Calculated properties

tetragonal HfZr2NbO8 (I-4), uniaxial strain ∥ [001]: -2% | MACE-MPA-0 (machine-learned potential) | energy difference ΔE with respect to the unstrained lattice 4.433 meV atom⁻¹ | stress along the uniaxial loading direction (positive for tension) -6.380 GPa
double perovskite Ba2MgWO6 (Fm-3m), -4.5% uniaxial strain along [001] | MACE-MPA-0 (machine-learned potential) | energy difference ΔE with respect to the unstrained lattice 14.24 meV atom⁻¹ | stress along the uniaxial loading direction (positive for tension) -7.844 GPa
orthorhombic FeCoTe2 (Imm2), biaxially strained by +2.4% in the (001) plane, cell otherwise fixed | PET-OMat-S (machine-learned potential) | energy difference ΔE with respect to the unstrained lattice 7.862 meV atom⁻¹ | average in-plane stress (σ_xx + σ_yy)/2 (tensile > 0) 2.877 GPa
nitratine (nitrate of soda), uniaxial strain ∥ [11-20]: +0.5% | PBE | energy difference ΔE with respect to the unstrained lattice 0.043 meV atom⁻¹ | stress along the uniaxial loading direction (positive for tension) 0.209 GPa